DFT results

Q: What does BEEF-vdW give for In on the Zn site (InZn) (7-fold site) in La2Zn6Ge3 (P-62m) (1 in 18)?
A: The density of states within about 0.4 eV of the Fermi level is 0.264 states/eV per atom.

Q: What does DFT-PBEsol give for a neutral Ge vacancy in La2Mn2CGe2 (C2/m) (28-atom cell, from the pure elements) (remark: doubtful: the cells may be in different spin or electronic states, so their differences needn't come from the stated change)?
A: The formation energy is 3.35 eV.

Q: What does DFT-PBEsol give for the (0001) surface of D019 Co3Pt (P63/mmc) (4.1 Å film)?
A: The work function is 5.16 eV.

Task: estimate the DFT-PBEsol result for C on the N site (CN) in UN2 (uranium dinitride) (Fm-3m) (1 in 32).
Answer: substitution energy 3.57 eV